DFT-PBEsol predicts that Fe₄HfPd in F-43m has a C44 of 116.3 GPa, a maximum atom-resolved spin moment of 1.996 Bohr magnetons, a νH of 0.280, a polycrystalline longitudinal sound velocity of 5.497 km/s, a transverse elastic wave velocity in the polycrystal of 3.039 km/s and a ΘD (elastic) of 430.1 K.

DFT-PBEsol predicts that GaMoO₄ in I4₁md has an average DOS within approximately ±0.4 eV of the Fermi level of 0.398 states/eV per atom, a spin polarization near EF of 41.70 %, a Voigt–Reuss–Hill shear modulus of 87.10 GPa, a Young's modulus (Voigt–Reuss–Hill average) of 230.7 GPa, a C11 of 360.4 GPa and a C12 of 101.8 GPa.

optB88-vdW predicts that CuPdScY in Amm2 has an average DOS within approximately ±0.2 eV of the Fermi level of 0.730 states/eV per atom and an average electron speed at the Fermi level of 3.591 10⁵ m/s.

DFT-PBEsol predicts that Hf5ZrO6 in P-6 (+4.5% shear strain between [1-100] and [0001]) has a calculated bandgap of 0.0 eV.

DFT-r2SCAN gives MoN in P63/mmc (+2.4% biaxial strain in the (11-20) plane) a calculated bandgap of 0.0 eV. Experiment gives unstrained MoN (hexagonal, ordered, P63mc) a band gap of 0 eV (a metal, no gap).

DFT-HSE06 gives MgO₃Sn in C2/m a calculated lowest direct band-gap energy E_dir of 4.008 eV.

MACE-MPA-0 (machine-learned potential) gives AlCdGaNa₂S₈Zn₃ in P1 a V/N of 23 Å³/atom.

DFT-HSE06 predicts that AsInO₄ in I4₁/a has a V/N of 11 Å³/atom.

PBEsol+D3(BJ) predicts that B3 MgSe has a V/N of 25 Å³/atom.

HISS+SOC predicts that WPt2Cu in P4/mmm (-0.75% biaxial strain in the (100) plane) has a calculated bandgap of 0.0 eV.

AM05 gives CoIn in Pm-3m (remark: without LO-TO splitting) a top zone-centre optical mode of 215 cm^-1.

r²SCAN+D4 predicts that K₂S in Pnma has a lowest Γ-point phonon frequency excluding acoustic modes (imaginary reported as negative) of 45.18 cm^-1, an average ε∞ of 3.192 and an isotropically averaged refractive index n(λ → ∞) of 1.786.

DFT-PBEsol predicts that CSn in P3m1 ((0001) biaxial strain, ε = +0.8%) has an E_strain of 2.056 meV/atom and an average in-plane stress (tensile positive) of 2.550 GPa.

r²SCAN+D3(BJ)-ATM gives N₄NbZr₃ in Pmm2 an average DOS within approximately ±0.2 eV of the Fermi level of 0.373 states/eV per atom.

mBEEF predicts that Cs2KAg3C6 in C2/m has a hole effective mass (harmonic mean over directions) of 1.058 m0 and an energy of mixing ΔE_mix (reference states: CsAgC₂ and KAgC₂, both in space group P4/mmm) of 11.85 meV/atom.

DFT-HSE06 predicts that LaPt₂Y in Amm2 has an average DOS within approximately ±0.2 eV of the Fermi level of 0.556 states/eV per atom, an average electron speed at the Fermi level of 5.448 10⁵ m/s, a Voigt–Reuss–Hill shear modulus of 30.63 GPa, a Young's modulus (Voigt–Reuss–Hill average) of 83.01 GPa, a νH of 0.355 and a polycrystalline longitudinal sound velocity of 3.549 km/s.

DFT-HSE06 gives Pb2Sb2O4BrCl in Amm2 (+1.6% uniaxial strain along [001]) a calculated bandgap of 2.9 eV.

DFT-HSE06 predicts that CdCsF₆Sc in P312 has a calculated lowest direct band-gap energy E_dir of 7.303 eV.

DFT-r2SCAN gives Cu₅V in Cmmm (remark: not the ground state) a lowest Γ-point phonon frequency excluding acoustic modes (imaginary reported as negative) of 152.4 cm^-1.

DFT-HSE06 predicts that BP₂Ru₃Sc₃ in P-62m has a calculated bandgap of 0.0 eV.

DFT-PBEsol predicts that GeSrTe₂ in R-3m has a C13 of 34.07 GPa, a C33 of 73.08 GPa, a C44 of 41.30 GPa, a νH of 0.245, a polycrystalline longitudinal sound velocity of 3.791 km/s and a transverse elastic wave velocity in the polycrystal of 2.204 km/s.

DFT-PBEsol gives Al₅CuPt₂ in Pm (fixed Ni₂CuAl₅ cell) an electron-phonon coupling constant λ of 0.362 and an electronic mean free path ℓ at 300 K of 9.871 nm.

PET-OMAD-S (machine-learned potential) gives AgInSeSnTe₃ in P1 an enthalpy of formation of -0.2 eV atom⁻¹.

MACE-MPA-0 (machine-learned potential) predicts that ZrCoGe2 in P4/nmm has a C44 of 88.39 GPa, a νH of 0.253, a polycrystalline longitudinal sound velocity of 5.588 km/s, a transverse elastic wave velocity in the polycrystal of 3.215 km/s and a ΘD (elastic) of 419.9 K.